Computed values

Q: What does PBEsol ΔSCF on r²SCAN+rVV10 geometries give for a surface W atom (bonded to 10 W, and to N and Hf of the adsorbate; 0.1 Å above the adsorbate-free surface's top heavy atom) beside the adsorbed product of the step Hf(NMe2)4 → Hf(NMe2)3* + NMe2* on bare W(110) (coverage 0.88 per nm²) (remark: its lab check passed, but had no case like this; the product may have lower forms)?
A: The Fermi-referenced W 4f7/2 XPS binding energy calibrated to a single measured peak is 31.33 eV and the W 4f7/2 chemical shift referenced to the substrate's own W 4f7/2 line is -0.06 eV.